At the transition-state theory on optB88-vdW//r2SCAN+rVV10 level, the reaction [C2H3O2]* + HfCl4 → Cl* + [C2H3O2]HfCl3 at a full inhibitor layer of acetic acid (bound by AcOH + OH* → C2H3O2* + H2O; 0.7 per nm²) on methylated amorphous SiO2 with 2.8 Si-CH3/nm² and 1.4 OH/nm² (model of SiOCH) (at a gas pressure of 10 Pa, in a 1.45 nm² simulation cell) (remark: not checked against measurements; one patch of a glass that a learned potential made; the slab may have a lower form; with estimated vibrations) shows a log10 of the forward rate constant from the adsorbed state (s⁻¹) at 250 °C of -0.9.

At the transition-state theory on optB88-vdW//r2SCAN+rVV10 level, the reaction SiMe2(C2H4CF3)(NMe2) → SiMe2(C2H4CF3)* + NMe2* (SiMe2(C2H4CF3)(NMe2) = (dimethylamino)dimethyl(3,3,3-trifluoropropyl)silane) on clean W(110) (at a gas pressure of 10 Pa, in a 1.13 nm² simulation cell) (remark: r2SCAN+rVV10 missed its lab check on sticking probabilities; a lower path may exist; crowded by its periodic images; with estimated vibrations) shows a log10 of the forward rate constant from the adsorbed state (s⁻¹) at 250 °C of 4.1.

At the transition-state theory on optB88-vdW//r2SCAN+rVV10 level, the reaction N-H* + HfCl4 → N-HfCl3* + HCl at a full inhibitor layer of HCOOH (bound by HCOOH + NH2* → CHO2* + NH3; 4.3 per nm²), less one molecule per cell, on a-Si3N4 surface bearing 4.3 NH2 groups and 4.3 NH groups per nm² (at a gas pressure of 10 Pa, in a 1.16 nm² simulation cell) (remark: not checked against measurements; its edge-sharing tetrahedra may be unusually reactive; one patch of a glass that a learned potential made; the slab has a lower form; with estimated vibrations) shows a log10 of the forward rate constant from the adsorbed state (s⁻¹) at 250 °C of -1.2.

At the transition-state theory on ωB97M-V//r2SCAN+rVV10 level, the reaction HfCp(NMe2)3 → HfCp(NMe2)3* (between the inhibitors; HfCp(NMe2)3 = (cyclopentadienyl)tris(dimethylamido)hafnium) at a full inhibitor layer of 1,3-dimethylimidazol-2-ylidene (bound by IMe + H* → C5H9N2*; 0.8 per nm²) on a-HfO2 with an OH site density of 6.7 sites/nm² (at a gas pressure of 10 Pa, in a 1.19 nm² simulation cell) (remark: not checked against measurements; from a constrained structure, not a true saddle; one patch of a glass that a learned potential made; the top may be a constrained point on the way into the layer; with estimated vibrations) shows a log10 of the forward rate constant from the adsorbed state (s⁻¹) at 250 °C of 9.1.